First-principles data

When YPtSi [Pnma] (r2SCAN structure, axes b < a < c) is calculated with r²SCAN + spin-orbit coupling, the areal ballistic conductance for transport normal to the (111) plane is 0.493 ×10¹⁵ S/m².
We ran LAK on LiPd2Tl [I4/mmm] (r2SCAN structure) and found that its areal ballistic conductance for transport normal to the (001) plane is 0.830 ×10¹⁵ S/m², its areal ballistic conductance for transport normal to the (100) plane is 0.456 ×10¹⁵ S/m², its areal ballistic conductance for transport normal to the (110) plane is 0.525 ×10¹⁵ S/m², its areal ballistic conductance for transport normal to the (101) plane is 0.579 ×10¹⁵ S/m² and its areal ballistic conductance for transport normal to the (111) plane is 0.554 ×10¹⁵ S/m².
We ran GGA-PBEsol on SrNi3Ge2 [P63/mmc] (r2SCAN structure) and found that its areal ballistic conductance for transport normal to the (0001) plane is 0.161 ×10¹⁵ S/m², its areal ballistic conductance for transport normal to the (10-10) plane is 0.723 ×10¹⁵ S/m², its areal ballistic conductance for transport normal to the (11-20) plane is 0.702 ×10¹⁵ S/m² and its areal ballistic conductance for transport normal to the (10-11) plane is 0.703 ×10¹⁵ S/m².
We ran LAK on Pd2Zn [Pnma] (r2SCAN structure, axes b < a < c) and found that its areal ballistic conductance for transport normal to the (001) plane is 0.442 ×10¹⁵ S/m², its areal ballistic conductance for transport normal to the (100) plane is 0.464 ×10¹⁵ S/m², its areal ballistic conductance for transport normal to the (010) plane is 0.298 ×10¹⁵ S/m², its areal ballistic conductance for transport normal to the (110) plane is 0.403 ×10¹⁵ S/m², its areal ballistic conductance for transport normal to the (101) plane is 0.479 ×10¹⁵ S/m² and its areal ballistic conductance for transport normal to the (011) plane is 0.354 ×10¹⁵ S/m².
When Hf5Rh2In4 [Pbam] (r2SCAN structure, axes c < a < b) is calculated with r²SCAN + spin-orbit coupling, the areal ballistic conductance for transport normal to the (001) plane is 0.361 ×10¹⁵ S/m², the areal ballistic conductance for transport normal to the (100) plane is 0.117 ×10¹⁵ S/m², the areal ballistic conductance for transport normal to the (010) plane is 0.0691 ×10¹⁵ S/m², the areal ballistic conductance for transport normal to the (110) plane is 0.111 ×10¹⁵ S/m², the areal ballistic conductance for transport normal to the (101) plane is 0.334 ×10¹⁵ S/m² and the areal ballistic conductance for transport normal to the (011) plane is 0.355 ×10¹⁵ S/m².
We ran HSE06 on TaCoB2 [Pnma] (r2SCAN structure, axes b < a < c) and found that its areal ballistic conductance for transport normal to the (111) plane is 0.203 ×10¹⁵ S/m².
When AuTe2I [Pmma] (r2SCAN structure, axes b < c < a) is calculated with GGA-PBEsol (remark: without dispersion, so weakly bound layers or chains may lie too far apart; its Fermi surface is small, so slight doping could change this greatly), the areal ballistic conductance for transport normal to the (001) plane is 0.0372 ×10¹⁵ S/m², the areal ballistic conductance for transport normal to the (100) plane is 0.0242 ×10¹⁵ S/m², the areal ballistic conductance for transport normal to the (010) plane is 0.0569 ×10¹⁵ S/m², the areal ballistic conductance for transport normal to the (110) plane is 0.0554 ×10¹⁵ S/m², the areal ballistic conductance for transport normal to the (101) plane is 0.0367 ×10¹⁵ S/m² and the areal ballistic conductance for transport normal to the (011) plane is 0.0526 ×10¹⁵ S/m².
We ran TASK on LiIr [P-6m2] (remark: not checked against measurements) and found that its areal ballistic conductance for transport normal to the (0001) plane is 0.0641 ×10¹⁵ S/m², its areal ballistic conductance for transport normal to the (10-10) plane is 1.15 ×10¹⁵ S/m², its areal ballistic conductance for transport normal to the (11-20) plane is 1.21 ×10¹⁵ S/m², its areal ballistic conductance for transport normal to the (10-11) plane is 1.02 ×10¹⁵ S/m² and its ballistic conductance per area, mean over all planes is 0.935 ×10¹⁵ S/m².
We ran r²SCAN + spin-orbit coupling on PtTl2 [I4/mcm] (r2SCAN structure) and found that its areal ballistic conductance for transport normal to the (001) plane is 0.361 ×10¹⁵ S/m², its areal ballistic conductance for transport normal to the (100) plane is 0.453 ×10¹⁵ S/m², its areal ballistic conductance for transport normal to the (110) plane is 0.427 ×10¹⁵ S/m², its areal ballistic conductance for transport normal to the (101) plane is 0.389 ×10¹⁵ S/m² and its areal ballistic conductance for transport normal to the (111) plane is 0.411 ×10¹⁵ S/m².
We ran HSE06 on Mg3FeAl9Si5 [P-62m] (r2SCAN structure) and found that its areal ballistic conductance for transport normal to the (0001) plane is 0.222 ×10¹⁵ S/m², its areal ballistic conductance for transport normal to the (10-10) plane is 0.237 ×10¹⁵ S/m², its areal ballistic conductance for transport normal to the (11-20) plane is 0.242 ×10¹⁵ S/m² and its areal ballistic conductance for transport normal to the (10-11) plane is 0.239 ×10¹⁵ S/m².
We ran r²SCAN on CaPd2P2 [I4/mmm] (r2SCAN structure) and found that its areal ballistic conductance for transport normal to the (001) plane is 0.661 ×10¹⁵ S/m², its areal ballistic conductance for transport normal to the (100) plane is 0.486 ×10¹⁵ S/m², its areal ballistic conductance for transport normal to the (110) plane is 0.501 ×10¹⁵ S/m², its areal ballistic conductance for transport normal to the (101) plane is 0.534 ×10¹⁵ S/m² and its areal ballistic conductance for transport normal to the (111) plane is 0.516 ×10¹⁵ S/m².
We ran HSE06 on Pt2Si3 [P63/mmc] (r2SCAN structure) and found that its areal ballistic conductance for transport normal to the (0001) plane is 0.492 ×10¹⁵ S/m², its areal ballistic conductance for transport normal to the (10-10) plane is 0.622 ×10¹⁵ S/m², its areal ballistic conductance for transport normal to the (11-20) plane is 0.619 ×10¹⁵ S/m² and its areal ballistic conductance for transport normal to the (10-11) plane is 0.611 ×10¹⁵ S/m².
We ran LAK on L10 PtHg (r2SCAN structure) and found that its areal ballistic conductance for transport normal to the (001) plane is 0.793 ×10¹⁵ S/m², its areal ballistic conductance for transport normal to the (100) plane is 0.597 ×10¹⁵ S/m², its areal ballistic conductance for transport normal to the (110) plane is 0.510 ×10¹⁵ S/m², its areal ballistic conductance for transport normal to the (101) plane is 0.602 ×10¹⁵ S/m² and its areal ballistic conductance for transport normal to the (111) plane is 0.578 ×10¹⁵ S/m².
When BaRu4Sb12 [Im-3] (r2SCAN structure) is calculated with r²SCAN + spin-orbit coupling, the areal ballistic conductance for transport normal to the (001) plane is 0.114 ×10¹⁵ S/m², the areal ballistic conductance for transport normal to the (110) plane is 0.119 ×10¹⁵ S/m² and the areal ballistic conductance for transport normal to the (111) plane is 0.121 ×10¹⁵ S/m².
We ran HSE06 on CsCl-type CaHg [Pm-3m] (r2SCAN structure) and found that its areal ballistic conductance for transport normal to the (001) plane is 0.623 ×10¹⁵ S/m², its areal ballistic conductance for transport normal to the (110) plane is 0.742 ×10¹⁵ S/m² and its areal ballistic conductance for transport normal to the (111) plane is 0.810 ×10¹⁵ S/m².
We ran HSE06 on C14 Laves phase Li2Ca [P63/mmc] (r2SCAN structure) and found that its areal ballistic conductance for transport normal to the (0001) plane is 0.509 ×10¹⁵ S/m², its areal ballistic conductance for transport normal to the (10-10) plane is 0.611 ×10¹⁵ S/m², its areal ballistic conductance for transport normal to the (11-20) plane is 0.623 ×10¹⁵ S/m² and its areal ballistic conductance for transport normal to the (10-11) plane is 0.603 ×10¹⁵ S/m².